Calculated properties

Q: What does rev-vdW-DF2 give for an ordered monolayer of the sulfonic acid C18H38O3S (R-SO3H → RSO3* + H*, R = octadecyl, H* on a surface anion) on clean alpha-Al₂O₃ (11̄02) (2.74 molecules/nm², 2 per cell) (remark: this kind of calculation missed its lab check; such changes were mostly too negative)?
A: The coating-induced vacuum level shift without band bending is -0.83 eV.

Task: estimate the rev-vdW-DF2 result for an ordered monolayer of the carboxylic acid C7H5F9O2 (R-COOH → RCOO* + ½ H2, R = 1H,1H,2H,2H-perfluorohexyl) on (111) face of bare silver (2.32 molecules/nm², 1 per cell) (remark: this kind of calculation missed its lab check; such changes were mostly too negative).
Answer: work function change upon coating -0.44 eV

Task: estimate the BEEF-vdW on rev-vdW-DF2 geometries result for an ordered monolayer of the thiol C18H38S (R-SH → RS* + H*, R = octadecyl, H* on a surface anion) on bare rutile GeO₂(110) (2.8 molecules/nm², 1 per cell) (remark: this kind of calculation missed its lab check; sensitive to the slab's thickness; such changes were mostly too negative).
Answer: coating-induced vacuum level shift without band bending -1.71 eV